{"compound": "clean (110) surface of molybdenum", "system": "band of the twist of CH2 bonded to C and three Mo (mixed with the antisymmetric deformation of CH3 bonded to C; rock of CH3 bonded to C; one mode per cell) at the reacting site after the step ZnEt2 → ZnEt* + Et*, 1.1 nm² supercell", "method": "r2SCAN+rVV10", "remark": "the product may have lower forms", "relative contribution of the named vibration to the band [%]": 61}
{"compound": "α-cristobalite SiO2(101) with 4.9 single silanols per nm²", "system": "band of the bend of CH bonded to two C and Zr (mixed with the C-C stretch of CH bonded to two C and Zr; the highest in wavenumber of 6 such; 2 modes per cell) at the reacting site after the step O-SiMe3* + ZrCp(NMe2)3 → O-Zr(C5H5)(NMe2)2* + SiMe3(NMe2) (earlier: SiMe3(NMe2) binds at O-H and loses NMe2 as HNMe2), 1.6 nm² cell", "method": "r2SCAN+rVV10", "remark": "the product may have lower forms", "relative contribution of the named vibration to the band [%]": 53}
{"compound": "clean (111) surface of iridium", "system": "band of the rock of CH2 bonded to C and Ir (mixed with the rock of CH3 bonded to C; one mode per cell) at the reacting site before the step Et* + H* → C2H6 (earlier: C2H6 dissociates at a bond to H), 1.0 nm² supercell", "method": "r2SCAN+rVV10", "relative contribution of the named vibration to the band [%]": 75}
{"compound": "clean (111) surface of aluminum", "system": "band of the skeletal bend at N bonded to Al, two C and Hf (mixed with the Hf-N stretch of N bonded to Al, two C and Hf; Al-N stretch of N bonded to Al, two C and Hf; the lower in wavenumber of 2 such; one mode per cell) at the reacting site after the step Hf(NMe2)4 → Hf(NMe2)3* + NMe2*, 1.1 nm² supercell", "method": "r2SCAN+rVV10", "remark": "the product may have lower forms", "relative contribution of the named vibration to the band [%]": 29}
{"compound": "β-Si₃N₄(0001) (NH₂: 6.0 nm⁻², NH: 6.0 nm⁻²)", "system": "band of the rock of CH2 bonded to C and N (mixed with the rock of CH3 bonded to C; rock of CH3 bonded to N; the higher in wavenumber of 2 such; one mode per cell) at the reacting site before the step N-Hf(NH2)(NEtMe)2* + NH3 → N-Hf(NH2)2(NEtMe)* + HNEtMe (earlier: Hf(NEtMe)4 binds at N-H and loses NEtMe as HNEtMe, then NH3 replaces the grafted group's NEtMe with NH2, releasing HNEtMe), 1.5 nm² supercell", "method": "r2SCAN+rVV10", "relative contribution of the named vibration to the band [%]": 23}
{"compound": "hydroxylated m-ZrO₂(1̄11) (4.5 μ-OH per nm²)", "system": "band of the rock of CH3 bonded to Si (the higher in wavenumber of 2 such; 3 modes per cell) at the reacting site after the step O-H* + SiMe3(NMe2) → O-SiMe3* + HNMe2, 1.3 nm² supercell", "method": "r2SCAN+rVV10", "remark": "the product may have lower forms", "relative contribution of the named vibration to the band [%]": 71}
{"compound": "AlN(0001) slab with its topmost Al atoms present as 75% Al–NH₂ and 25% Al–NH₃", "system": "band of the wag of NH2 bonded to Al (mixed with the torsion of NH2 bonded to Al; the 3rd highest in wavenumber of 4 such; 3 modes per cell), 1.0 nm² supercell", "method": "r2SCAN+rVV10", "remark": "the slab has an unscreened polarization field", "relative contribution of the named vibration to the band [%]": 41}
{"compound": "bare Ta(110)", "system": "band of the bend of CH bonded to two C and two Ta (mixed with the C-C stretch of CH bonded to two C and two Ta; the 3rd highest in wavenumber of 9 such; one mode per cell) at the reacting site after the step RuCp2 → Ru(C5H5)* + C5H5*, 1.2 nm² cell", "method": "r2SCAN+rVV10", "remark": "the product may have lower forms", "relative contribution of the named vibration to the band [%]": 74}
{"compound": "Si (001) (2×1 phase, H-capped elsewhere)", "system": "band of the wag of NH2 bonded to Ge (mixed with the Ge-N stretch of NH2 bonded to Ge; one mode per cell) at the reacting site after the step NH3(g) → NH2* + H* (at the two atoms of one dimer (bare Ge and bare Ge)), 2.4 nm² supercell", "method": "r2SCAN+rVV10", "remark": "the product may have lower forms", "relative contribution of the named vibration to the band [%]": 52}
{"compound": "hydroxylated (1̄11)-oriented monoclinic HfO₂ surface with 2.3 × 10¹⁴ terminal and 2.3 × 10¹⁴ bridging OH per cm²", "system": "band of the wag of H bonded to Hf and Si (mixed with the bend of SiH bonded to Hf and two O; bend of OH bonded to two Hf; the higher in wavenumber of 2 such; one mode per cell) at the reacting site after the step O-H* + SiH3(NSi2H6) → O-SiH3* + disilazane, 1.3 nm² supercell", "method": "r2SCAN+rVV10", "remark": "the product may have lower forms", "relative contribution of the named vibration to the band [%]": 42}
{"compound": "amorphous InGaZnO₄ with 6.9 OH/nm²", "system": "band of the twist of SiH2 bonded to N and O (mixed with the C-C stretch of CH3 bonded to C; one mode per cell) at the reacting site before the step O-H* + O-SiH2(NHtBu)* → (O)2SiH2* + tBuNH2 (earlier: SiH2(NHtBu)2 binds at O-H and loses NHtBu as tBuNH2), 1.2 nm² supercell", "method": "r2SCAN+rVV10", "remark": "one small patch, and a learned potential made the glass", "relative contribution of the named vibration to the band [%]": 46}
{"compound": "bare Ru(0001)", "system": "band of the rock of CH3 bonded to N (the highest in wavenumber of 3 such; one mode per cell) at the reacting site before the step NMe2* → NMe* + CH3* (earlier: NMe2 is adsorbed alone), 1.0 nm² cell", "method": "r2SCAN+rVV10", "relative contribution of the named vibration to the band [%]": 73}
{"compound": "clean (0001) surface of cobalt", "system": "band of the symmetric Co-Mo stretch of Mo bonded to three Cl, five Co and O (mixed with the motion of the slab's own bonds; one mode per cell) at the reacting site after the step MoOCl4 → MoOCl3* + Cl*, 0.8 nm² supercell", "method": "r2SCAN+rVV10", "remark": "the product may have lower forms; less sure, as it couples to atoms that were held", "relative contribution of the named vibration to the band [%]": 42}
{"compound": "Ge (001) (2×1 phase, H-capped elsewhere)", "system": "band of the wag of H bonded to B and Ge (mixed with the rock of BH2 bonded to two Ge; twist of BH2 bonded to two Ge; one mode per cell) at the reacting site after the step B2H6(g) → BH3* + BH3(g) (at the two atoms of one dimer (bare Ge and bare Ge)), 2.6 nm² supercell", "method": "r2SCAN+rVV10", "remark": "the product may have lower forms", "relative contribution of the named vibration to the band [%]": 53}
{"compound": "hydroxyl-terminated α-Al₂O₃(0001) (15.3 μ-OH/nm²)", "system": "band of the bend of CH bonded to two C and Ru (mixed with the skeletal bend at CH bonded to two C and Ru; the 5th highest in wavenumber of 7 such; 3 modes per cell) at the reacting site after the step Ru(chd)(CO)3 → Ru(chd)(CO)2* + CO (chd = 1,3-cyclohexadiene), 1.4 nm² supercell", "method": "r2SCAN+rVV10", "remark": "the product may have lower forms", "relative contribution of the named vibration to the band [%]": 48}